polar orthorhombic (Pca21) ZrO2 with N on 1.56% of the anion sites and F on 1.56% of the anion sites, stress-free, Zr32O62NF cell; r²SCAN+rVV10; effective coordination number of zirconium: 6.7; mean bond length at Zr sites: 2.148 Å; effective coordination number of oxygen: 3.4; mean bond length at O sites: 2.146 Å; effective coordination number of nitrogen: 3.9; mean bond length at N sites: 2.120 Å
substitutional Cl at the O site in amorphous InGaZnO4 quenched at 3 K/ps, site bonds in the undoped host: Ga–O 1.87 Å, Zn–O 2.06 Å, In–O 2.12 Å, E_F = E_VBM + E_g, atomic references ½Cl2 and ½O2; HSE06 (remark: a learned potential made the glass; not checked against measurements; one site in one model); ΔE_f (charge +1): 1.07 eV; ΔE_f (charge -1): 2.58 eV
C2H5 adsorbed on the Al/Ir-terminated IrAl(110) surface; r²SCAN+rVV10//rev-vdW-DF2 (remark: the same calculation in rev-vdW-DF2 missed its lab check); ΔE_form (ref. CH4(g) and H2(g)): 1.11 eV
Si(100)-(2×1) slab with one OH at the same end of every dimer in a row and one H at the opposite end, Hf atom (in C12H33HfN4; bonded to 4 N, and to O of the surface) of reacted Hf(NEtMe)4 (turned into C12H33HfN4 (with H from the slab, on O)), adsorbate coverage of 0.42 per nm²; r²SCAN+rVV10 (remark: other products may be lower); length of the shortest hafnium–nitrogen bond: 2.01 Å; d_max(Hf–N): 2.41 Å; bond length between adsorbate Hf and surface O: 2.06 Å; z coordinate relative to the highest non-hydrogen atom of the slab without adsorbate: 2.1 Å
O vacancy in the near-interface region of amorphous Al2O3 on (001)-oriented bixbyite In2O3, 0.0 Å into the bixbyite In2O3 from interface 1, total charge 0, reaction: the O vacancy + H2 → 2 H on its cations; HISS (remark: one path at one site in one model; not checked against measurements); energy of the initial state with respect to the neutral site plus free H2: 0.23 eV; apparent activation energy relative to the separated neutral site and gas-phase H2: 1.16 eV; final-state energy relative to the isolated neutral site and gas-phase H2: -0.01 eV
electron-impact ion-pair formation from gas-phase Co(O)H giving CoH⁺ and O⁻; PBE0-D3(BJ)//ωB97X-D3(BJ) (remark: not checked against measurements); 0 K thermochemical threshold energy: 10.46 eV
cleavage of the Si–Ge bond by aqueous F⁻ in the SiH2(OH)-GeH3 cluster model of SiGe, associative pathway, 3 additional explicit waters, etchant concentration 1 mol/L; ωB97M-V/SMD//B3LYP-D4 (remark: this method missed its lab check; rough, as its top isn't a saddle; ωB97M-V's barriers for Ge and SiGe are far above those from measured etch rates); gas-phase electronic term ΔE‡_gas of the Gibbs energy of activation at 25 °C: -43.8 kJ/mol; solvation part of ΔG_act (continuum model, T = 25 °C): 26.6 kJ/mol; vibrational zero-point term in the activation Gibbs energy at T = 25 °C: 9.4 kJ/mol; thermal enthalpy term ΔH‡_therm of the Gibbs energy of activation at 25 °C: -2.7 kJ/mol; ΔG‡ − ΔH‡ at 25 °C (entropic term, −TΔS‡): 57.2 kJ/mol
single V atom on freestanding graphene containing a 21.8° tilt grain boundary composed of 5-7 rings, at the energy maximum along the penetration reaction coordinate; r²SCAN+rVV10; distance from the sheet's mid-plane: 0.45 Å; Bader partial charge of vanadium: 1.46 e; Hirshfeld-partitioned spin magnetization on V: 1.10 μ_B; total magnetisation: 1 μ_B; closest V–C distance: 1.77 Å; deformation energy of the sheet: 7.39 eV
Ru(0001) slab with an ordered (2×2) overlayer of O adatoms in threefold hcp positions (¼ monolayer), O atom (bonded to C) of intact adsorbed CO, adsorbate coverage of 0.99 per nm²; PBEsol ΔSCF on r²SCAN+rVV10 geometries (remark: not checked against measurements); O 1s BE shift (after adding the work function of the surface without adsorbates, reference: O attached to C in CO vapor): -5.57 eV
amorphous In-Ga oxide (In:Ga = 3:1), O atom (bonded to 2 In and 1 Ga; 3.18 Å from the defect) at an O vacancy (charge 0; the missing O was bonded to 3 In and 1 Ga; nearest metals Ga at 1.5 Å, In at 1.8 Å, In at 2.4 Å, In at 3.3 Å and Ga at 3.3 Å); r2SCAN (remark: such values missed their lab check; a learned potential made the glass); ¹⁷O quadrupole coupling constant (C_Q): 2.86 MHz; asymmetry parameter η of the electric field gradient tensor: 0.14
amorphous Al2O3 film surface with an areal OH density of 7.2/nm², bis(tert-butylimido)bis(dimethylamido)molybdenum adsorbed on a full inhibitor layer of acetylacetone (enol) (bound by Hacac + OH* → C5H7O2* + H2O; 3.6 per nm²), slab cell with a surface area of 1.11 nm²; transition-state theory on optB88-vdW//r²SCAN+rVV10 (remark: not checked against measurements; crowded by its periodic images; one patch of a glass that a learned potential made; the slab has a lower form; with estimated vibrations); base-10 logarithm of the rate constant for desorption of the intact molecule in s⁻¹ at 150 °C: 7.0; base-10 logarithm of the rate constant for desorption of the intact molecule in s⁻¹ at 250 °C: 9.5; base-10 logarithm of the rate constant for desorption of the intact molecule in s⁻¹ at 350 °C: 11.1
V + Br system (two neutral atoms in free space), ΔE = E_pair − ΣE_atom, lowest electronic state identified; scalar-relativistic ωB97M-V (remark: not checked against measurements); interaction energy at a separation of 2 Å: -2.516 eV
electron-impact ion-pair formation from gas-phase CH2Cl giving CH2⁺ and Cl⁻; B2GP-PLYP-D3(BJ)//ωB97X-D3(BJ) (remark: not checked against measurements); 0 K thermochemical threshold energy: 10.73 eV
aqueous-phase conversion of [MnO3(OH)]⁻ to [MnO4]²⁻ with release of H⁺; LC-ωPBE-D3(BJ)/SMD//B3LYP-D4 with no outer waters and a literature proton hydration energy (remark: the same calculation in ωB97M-V/SMD missed its lab check; the method's mean absolute error on like measurements is 4.1 log units); pKa (25 °C): 14.2
adsorbate-free Mo (110) facet, surface Mo atom (bonded to 10 Mo, and to C of the adsorbate; 0.1 Å above the adsorbate-free surface's top heavy atom; one of 2 alike) beside intact adsorbed SiMe3(NHSiMe3), adsorbate coverage of 0.89 per nm²; r²SCAN ΔSCF on r²SCAN+rVV10 geometries (remark: its lab check passed, but had no case like this); E_B(Mo 3d5/2) (E_F = 0, calibrated to one experimental line): 227.72 eV; ΔE_B(Mo 3d5/2) relative to the substrate line: -0.17 eV; initial-state contribution to the Mo 3d5/2 core-level shift relative to the substrate peak: -0.03 eV; relaxation contribution to the Mo 3d5/2 chemical shift with respect to the substrate peak: -0.14 eV
alpha-quartz SiO2, Si-site Sc, charge +1, spin 1, about C1 symmetry, nucleus: Si with 4 O at 1.61 to 1.66 Å, 1.66 Å from the atom with the most spin; r²SCAN on HSE06 geometries (remark: a lower, rearranged state exists); ∫(ρ↑ − ρ↓) dV over the atom's Voronoi cell: -0.002 electrons